When the (11-20) facet of InBNAs in R3m, No. 160 (5.2 Å film) is calculated with PBEsol, the mean distance to the nearest neighbour is 1.766 Å, the distance between the film's outermost nuclei is 3.837 Å and the shortest distance between two atoms is 1.382 Å.

When the (010) facet of FeNiB2 in P2_1/m, No. 11 (7.5 Å film) is calculated with PBEsol (remark: doubtful), the mean distance to the nearest neighbour is 1.917 Å, the distance between the film's outermost nuclei is 5.937 Å and the shortest distance between two atoms is 1.757 Å.

When the (010) facet of TiPdSi2 in Pmn2_1, No. 31 (5.7 Å film) is calculated with PBEsol, the mean distance to the nearest neighbour is 2.474 Å, the distance between the film's outermost nuclei is 4.122 Å and the shortest distance between two atoms is 2.400 Å.

When the (10-10) facet of ReRu in R-3m, No. 166 (5.5 Å film) is calculated with PBEsol, the mean distance to the nearest neighbour is 2.587 Å, the distance between the film's outermost nuclei is 4.439 Å and the shortest distance between two atoms is 2.574 Å.

When the (001) facet of TiGeSi in P2/c, No. 13 (6.5 Å film) is calculated with PBEsol, the mean distance to the nearest neighbour is 2.543 Å, the distance between the film's outermost nuclei is 4.783 Å and the shortest distance between two atoms is 2.450 Å.

We ran r2SCAN on the (001) surface of InAs in Pa-3 (3.8 Å film) and found that its mean distance to the nearest neighbour is 2.594 Å, its distance between the film's outermost nuclei is 2.458 Å and its shortest distance between two atoms is 2.594 Å.

We ran PBEsol on the (11-20) facet of PtSeTe in P3m1, No. 156 (3.9 Å film) and found that its mean distance to the nearest neighbour is 2.503 Å, its distance between the film's outermost nuclei is 2.691 Å and its shortest distance between two atoms is 2.502 Å.

When a sheet of GeSb2Se2Te2 in R3m, No. 160 (2 layers) is calculated with rev-vdW-DF2, the mean distance to the nearest neighbour is 2.877 Å, the height between the outermost atoms is 24.43 Å and the mean spacing of the layers is 13.51 Å.

We ran PBE on the (010) surface of Nb2WMo2 in Fmm2 (6.8 Å film) and found that its mean distance to the nearest neighbour is 2.730 Å, its distance between the film's outermost nuclei is 4.632 Å and its shortest distance between two atoms is 2.683 Å.

When the (110) surface of zircon-type ScPO4 in I41/amd (4.7 Å film) is calculated with PBEsol, the mean distance to the nearest neighbour is 1.643 Å, the distance between the film's outermost nuclei is 4.171 Å and the shortest distance between two atoms is 1.538 Å.

When the (001) facet of Ti in Fm-3m, No. 225 (10.1 Å film) is calculated with PBEsol, the mean distance to the nearest neighbour is 2.767 Å, the distance between the film's outermost nuclei is 7.877 Å and the shortest distance between two atoms is 2.743 Å.

We ran PBEsol on the (110) facet of Hf2ZrCN2 in I4mm, No. 107 (6.8 Å film) and found that its mean distance to the nearest neighbour is 2.211 Å, its distance between the film's outermost nuclei is 4.659 Å and its shortest distance between two atoms is 2.128 Å.

When the (010) facet of Hf4CN in Cmmm, No. 65 (11.4 Å film) is calculated with PBE, the mean distance to the nearest neighbour is 2.237 Å, the distance between the film's outermost nuclei is 10.49 Å and the shortest distance between two atoms is 2.196 Å.

When the (110) surface of TaOs2Al in Fm-3m (6.5 Å film) is calculated with PBEsol, the mean distance to the nearest neighbour is 2.606 Å, the distance between the film's outermost nuclei is 4.700 Å and the shortest distance between two atoms is 2.558 Å.

When the (11-20) facet of Ca2Y2CAs2 in P-6m2, No. 187 (4.2 Å film) is calculated with PBEsol, the mean distance to the nearest neighbour is 2.554 Å, the distance between the film's outermost nuclei is 2.474 Å and the shortest distance between two atoms is 2.244 Å.

We ran PBEsol on the (11-20) facet of Ge3SSeTe in P3m1, No. 156 (5.9 Å film) and found that its mean distance to the nearest neighbour is 2.478 Å, its distance between the film's outermost nuclei is 4.135 Å and its shortest distance between two atoms is 2.218 Å.